First-principles data

amorphous InGaZnO4 of low density (4.75 g/cm³), O atom (neighbours Ga at 1.81 Å (which has 4 O), Ga at 1.86 Å (4 O), In at 2.08 Å (5 O)), defect-free, quenched sample 4, 1 eV broadening, energy scale calibrated to ZnO's measured peak by r²SCAN with a full core hole (remark: such values missed their lab check; a learned potential made the glass) => onset of the O K-edge absorption (where the cross-section reaches 0.25 Mb) 532.64 eV, centroid of the O K-edge absorption (over 528 to 548 eV) 538.70 eV, peak energy of the O K-edge absorption (1st of 3 peaks) 535.8 eV, peak energy of the O K-edge absorption (2nd of 3 peaks) 539.1 eV, peak energy of the O K-edge absorption (3rd of 3 peaks) 544.8 eV
Si (Fd-3m), cleavage through a sheet of interstitial F in the (111) plane, 1.95 F per nm² or 1 per 4 primitive cells of the plane, neutral cell, cut between atomic planes 2.36 Å apart, with F on the relaxed surface after cleaving by r²SCAN => Bader charge of F -0.86 e, shortest F-Si distance 1.615 Å, height of F above the outermost host atom 1.21 Å, magnetic moment of F 0.00 μB
Si nitride Si-N bond cleavage by HF + H$_3$O⁺ (Si(OH)$_3$-NH$_2$ cluster, water as solvent), 3 further explicit waters, etchant at 1 mol/L, its parts already together, associative path by ωB97M-V/SMD//B3LYP-D4 (remark: this method missed its lab check) => Gibbs energy of the reactant complex relative to the separated reactants (25 °C) -21.3 kJ/mol, Gibbs energy of the first transition state relative to the separated reactants (Si-F forms and H transfer, 25 °C) -11.2 kJ/mol, Gibbs energy of the intermediate relative to the separated reactants (adduct, 25 °C) -58.4 kJ/mol, Gibbs energy of the second transition state relative to the separated reactants (Si-N breaks and H transfer, 25 °C) -33.8 kJ/mol, Gibbs energy of the product complex relative to the separated reactants (25 °C) -106.9 kJ/mol
F at the Σ3 (112)[1$\bar{1}$0] twin (coherent, symmetric tilt) in bcc Mo, interstitial, 1.37 solute atoms per nm² by r²SCAN => shortest F-Mo distance 2.09 Å, Bader charge of the F solute -0.83 e, expansion normal to the boundary, relative to the clean one 0.09 Å
non-crystalline In-Ga oxide of metal composition In:Ga = 2:1, O atom (bonded to 1 In and 2 Ga; to 2 In and 2 Ga without the defect; 3.18 Å from the defect) at interstitial H (charge +1; as a hydroxyl; nearest metals In at 2.5 Å, In at 2.6 Å, Ga at 2.6 Å, In at 2.6 Å and In at 2.7 Å) by r²SCAN (remark: not checked against measurements; a learned potential made the glass; without the cell's charged background, about 0.2 eV higher per unit of positive charge; with the core hole its sign may differ) => initial-state O 1s binding-energy shift (relative to its element's mean in the defect-free film) 0.49 eV, initial-state O 1s binding-energy shift (relative to the same atom without the defect) 0.09 eV
NH2 adsorbed on amorphous SiO2 with 4.1 Si-CH3 per nm², coverage 0.69 per nm², intact by r²SCAN+rVV10 (remark: one small patch, and a learned potential made the glass) => net Bader charge on the adsorbate 0.00 e, vacuum level shift on adsorption 0.19 eV, magnitude of the adsorbate's Hirshfeld spin moment 0.95 μB
amorphous In-Ga-Zn oxide (In:Ga:Zn = 2:1:1), 13 non-hydroxyl O atoms (those within 4 Å of the defect) at interstitial H (charge -1; as a hydroxyl; nearest metals Zn at 2.1 Å, Zn at 2.3 Å, Ga at 2.3 Å, In at 2.7 Å and In at 3.0 Å) by r²SCAN (remark: not checked against measurements; a learned potential made the glass; it may ionize in a larger cell; metals trap two of the electrons, and in HSE06 such forms are almost never as stable as charge +1; without the cell's charged background, about 0.2 eV higher per unit of positive charge) => mean initial-state O 1s binding-energy shift (relative to the same atoms without the defect) -0.13 eV
gas-phase dissociative electron attachment e⁻ + Ni(CO)3(CNMe) → Ni(CO)3⁻ + CNMe, CNMe: methyl isocyanide by ωB97M-V//ωB97X-D3(BJ) (remark: not checked against measurements; the double hybrid and the other functionals disagree) => thermochemical threshold energy at 0 K 0.21 eV
bare Cu(111), ordered monolayer of the amine C10H6F17N (R-NH2 → RNH2*, R = 1H,1H,2H,2H-perfluorodecyl), 3.04 molecules per nm², 1 per cell by rev-vdW-DF2 (remark: this kind of calculation missed its lab check; such changes were mostly too negative) => change in work function on coating -1.20 eV
freestanding ZrO$_2$ membrane with (001) faces and 4 cation layers, derived from the monoclinic P21/c polymorph, with 2 × (O replaced by 2 F) on each face per 27 Å² cell by r²SCAN+rVV10 (remark: not checked against measurements) => mean cation Bader charge in cation layer 1 (counted from the surface, mean of both faces) 2.77 e, mean cation Bader charge in cation layer 2 (counted from the surface, mean of both faces) 2.68 e
the gas-phase reaction BMe2Et → BHMe2 + C2H4 by PBE0-D3(BJ) (remark: not checked against measurements) => reaction enthalpy at 298 K 152.5 kJ/mol, reaction entropy at 298 K and 1 bar 153 J/(mol K)
an isolated pair of neutral B and Kr atoms, lowest electronic state found, relative to the separate atoms by scalar-relativistic MP2 (remark: not checked against measurements) => interaction energy (0.9 Å apart) 68.50 eV, interaction energy (1 Å apart) 44.65 eV, interaction energy (1.1 Å apart) 29.06 eV, interaction energy (1.2 Å apart) 19.01 eV, interaction energy (1.3 Å apart) 12.59 eV, interaction energy (1.4 Å apart) 8.479 eV
Pt(111) (clean surface), reaction Ru(tmm)(CO)3 → Ru(tmm)(CO)2* + CO* (Ru(tmm)(CO)3 = tricarbonyl(trimethylenemethane)ruthenium) at a full inhibitor layer of acetylacetone (enol) (bound by Hacac → C5H7O2* + ½ H2; 2.4 per nm²), less one molecule per cell,, 1.67 nm² cell by optB88-vdW//r²SCAN+rVV10 (remark: not checked against measurements) => transition-state energy (relative to the separated reactants) -1.85 eV, activation barrier (from the adsorbed state) 0.23 eV, shift of the transition-state energy by the inhibitor (inhibited less uninhibited surface, each at its best site) 1.18 eV, reaction energy (from the separated reactants to the adsorbed products) -1.82 eV
monoclinic HfO2 (P21/c), Si on Hf's site next to Si on Hf's site, charge -2, C1 symmetry, local vibrational mode: the 2nd highest of 2, mainly a stretch of O-Si by r²SCAN (remark: may lie within the host's longitudinal optical band) => share of the mode's kinetic energy (on an O 1.66 Å from the defect's Si) 0.43, share of the mode's kinetic energy (on the defect's Si with the shorter distance to its nearest O) 0.33, share of the mode's kinetic energy (on an O 1.65 Å from the defect's Si) 0.08, share of the mode's kinetic energy (on an O 1.72 Å from the defect's Si) 0.03
OH-terminated amorphous Al$_2$O$_3$ (7.2 OH nm⁻²), reaction O-H* + MoOF4 → O-MoOF3* + HF at a full inhibitor layer of acetylacetone (enol) (bound by Hacac + OH* → C5H7O2* + H2O; 3.6 per nm²), less one molecule per cell,, 1.11 nm² cell, gas at 10 Pa by transition-state theory on optB88-vdW//r²SCAN+rVV10 (remark: not checked against measurements; from a constrained structure, not a true saddle; one patch of a glass that a learned potential made; the slab has a lower form; the top may be a constrained point on the way into the layer; with estimated vibrations) => Arrhenius activation energy of the reaction from the adsorbed state (400 °C) 0.71 eV, log10 of the rate constant of the reaction from the adsorbed state in s⁻¹ (400 °C) 7.9, log10 of the reverse rate constant in s⁻¹ (400 °C) 5.1, log10 of the reaction probability per collision (400 °C) -1.5
bare Ru(0001) slab, Cl atom (in Cl3W; bonded to W) of reacted WCl5 (split into Cl3W (on Ru) and 2 × Cl (on Ru)), coverage 0.99 per nm² by PBEsol ΔSCF on r²SCAN+rVV10 geometries (remark: not checked against measurements; other products may be lower) => core-level Cl 2p3/2 binding-energy shift (relative to Cl bonded to H in gaseous HCl, after adding the adsorbate-free surface's work function) -4.32 eV
adsorbed layer of O atoms on Si-terminated Mo$_3$Si(110), 1.35 nm² cell by optB88-vdW//rev-vdW-DF2 (remark: not checked against measurements; the surface itself rearranges; may be far too high, as forms that rebuild the surface were set aside) => mean formation energy per adsorbate (17.0 per nm², against O2(g)) -3.15 eV
TiRuGe (Ima2, No. 46), r2SCAN structure, axes c < a < b by LAK + Boltzmann transport with a constant mean free path (remark: the same calculation in r2SCAN missed its lab check; so anisotropic that a polycrystal's value can lie far from the mean) => apparent carrier density from the size of the mean Hall coefficient at 295 K 2.42 ×10²² cm⁻³, Hall mobility at 295 K per nm of mean free path 0.584 cm²/(V s)
polar orthorhombic (Pca21) ZrO2 with Y on 12.5% of the cation sites, Ti on 6.25% of the cation sites and compensating vacancies on 3.12% of the O sites, stress-free, one quasi-random Zr26Y4Ti2O62 cell, uniform polarization reversal through the tetragonal structure by r²SCAN+rVV10 (remark: not checked against measurements; the polar phase is strongly distorted; the tetragonal structure is distorted; the reversed state isn't stable) => barrier to reach the tetragonal phase 23.1 meV per formula unit
hafnium silicate (HfSiO$_4$) (I4$_1$/amd, No. 141), Vac$_{\mathrm{O}}$ defect, charge -3, spin 1/2, about Cs symmetry, nucleus: Hf with 6 O at 2.20 to 2.74 Å, 1 Si at 2.53 Å and 1 Hf at 3.06 Å, with the most spin by DD-PBE0 on HSE06 geometries (remark: hardly checked against measurements for such a metal; the state is in doubt; the orbital term is left out, and may be large; the isotropic part lacks core polarization) => isotropic ¹⁷⁷Hf hyperfine coupling a -38.9 MHz, axial ¹⁷⁷Hf hyperfine coupling b (A∥ = a + 2b) 10.5 MHz
Sc-substituted AlN in the rocksalt structure (Sc cation-site fraction 25%), stress-free, one quasi-random Al36Sc12N48 cell by GGA-PBEsol (remark: the same calculation in HSE06 missed its lab check) => calculated band gap (counting any defect levels) 1.67 eV
the gas-phase dissociation Ir(NO)⁺ → Ir⁺ + NO by ωB97M-V//ωB97X-D3(BJ) (remark: not checked against measurements; unsure, as CCSD(T) disagrees; includes a large, rough spin-orbit shift; the double hybrid and the other functionals disagree; a ground state's spin is unsure) => dissociation energy at 0 K 3.15 eV
B-tantala, Sr$_{\mathrm{Ta}}$ defect by DD-RSH-CAM => distance from the Sr atom to its nearest neighbour, O (charge -3) 2.24 Å, displacement of the Sr atom from the lattice site (charge -3) 0.17 Å
amorphous In-Ga-Zn-O (In:Ga:Zn = 5:1:6), O atom (bonded to 1 In and 3 Zn at 1.92 to 2.18 Å), defect-free, quenched sample 2 by LAK on r²SCAN geometries (remark: such values missed their lab check; a learned potential made the glass) => quadrupole coupling C_Q of ¹⁷O -2.08 MHz